{"compound": "α-aluminum(III) oxide", "space_group": "R-3c", "system": "vacancy–Si defect pair (V_Al–Si_Al), charge 0, spin 1, about C1 symmetry, nucleus: Al with 6 O at 1.82 to 2.00 Å, 1.94 Å from the atom with the most spin", "method": "r2SCAN on HSE06 geometries", "²⁷Al nuclear quadrupole coupling constant (NQCC) [MHz]": 3.29, "N↑ − N↓ in the atom's Voronoi cell [electrons]": -0.006}
{"compound": "wurtzite AlN", "space_group": "P63mc", "system": "P on N's site, charge +1, spin 1/2, about C3v symmetry, nucleus: Al with 3 N at 1.85 to 1.88 Å and 1 P at 2.22 Å, 2.22 Å from the atom with the most spin, mean of 3 alike", "method": "hybrid DFT (HSE06)", "²⁷Al nuclear quadrupole coupling constant (NQCC) [MHz]": 6.34, "asymmetry of the EFG tensor": 0.64, "N↑ − N↓ in the atom's Voronoi cell [electrons]": 0.009, "local s-channel spin population (PAW-sphere projection) [electrons]": -0.001, "d-projected spin magnetization within the atom's PAW sphere [electrons]": 0.003}